First-principles data

* ZnAl2Te4 [I-4]: GW (G0W0@r²SCAN) calculated minimum direct band gap 3.03 eV, Z_VBM 0.78, QP renormalization factor Z_CBM 0.80, calculated fundamental gap including spin–orbit effects 2.68 eV, calculated smallest direct gap including spin–orbit coupling (SOC) 2.77 eV